Calculations on a Ge atom (in GeH3; bonded to 3 H, and to N of the surface) of reacted GeH4 (split into GeH3 (on N and Si) and H (on Si)) on adsorbate-free β-Si3N4(0001) (at a coverage of 0.67/nm²) with PBEsol ΔSCF on r2SCAN+rVV10 geometries (remark: not checked against measurements; the surface is metastable, as it has a lower form; a 3p hole stands in for the 3d one; other products may be lower) yield a XPS chemical shift of Ge 3d5/2 vs. Ge bonded to 4 H in GeH4(g) of 0.31 eV.
With r2SCAN ΔSCF on r2SCAN+rVV10 geometries, we obtain for a Ge atom (in Cl3Ge; bonded to 3 Cl, and to O of the surface) of reacted GeCl4 (split into Cl3Ge (on Hf and O) and Cl (on Hf)) on HfO2(-111) (monoclinic, clean surface) (at a coverage of 0.76/nm²) (remark: not checked against measurements; a 3p hole stands in for the 3d one; other products may be lower; less sure, as electrons probably drifted into a level that the hole pulls down) a XPS chemical shift of Ge 3d5/2 vs. Ge bonded to 4 Cl in GeCl4(g) of -1.16 eV and a final-state relaxation contribution to the Ge 3d5/2 chemical shift from germanium bonded to 4 chlorine atoms in the free GeCl4 molecule of -1.20 eV.
With RPBE ΔSCF on r2SCAN+rVV10 geometries, we obtain for a Ge atom (in GeH; bonded to H, and to 3 Pt of the surface) of reacted GeH4 (split into GeH (on Pt) and 3 × H (on Pt)) on clean Pt(111) surface (at a coverage of 0.94/nm²) (remark: not checked against measurements; a 3p hole stands in for the 3d one; other products may be lower) a work-function-corrected Ge 3d5/2 binding energy shift vs. Ge with 4 bonded H neighbours in GeH4 vapour (Φ of the adsorbate-free surface added) of -1.80 eV.